PET-OMAD-S (machine-learned potential) gives Mg$_{4}$Rh$_{2}$PtAu in R$\bar{3}$m, No. 166 (under biaxial strain of -0.5% in the (0001) plane) a ΔE vs. the undeformed cell of 0.611 meV per atom and a mean in-plane stress σ$_{∥}$ (positive = tensile) of -1.300 GPa. PBEsol predicts that BaCuSb in P63/mmc (+1% biaxial strain in the (10-10) plane) has a ΔE vs. the undeformed cell of 1.468 meV per atom and a mean in-plane stress σ$_{∥}$ (positive = tensile) of 0.877 GPa.